First-principles data

GaN(10-10), with one NH2 on each top Ga and one H on each top N, etch step *Ga + *NH + HF(g) + HF(g) → *Ga-F + *NH-H + HF(g) (HF splitting its H-F bond over Ga and NH, with a second HF as the proton's relay), 0.99 nm² cell; r²SCAN+rVV10 (remark: other bonds change too; the saddle covers only a later part of the step; the saddle may be that of another motion; charges from the smooth valence density); transition-state Bader charge q of the reacting gallium atom 1.63 e; transition-state Bader charge q of the reacting nitrogen atom -1.56 e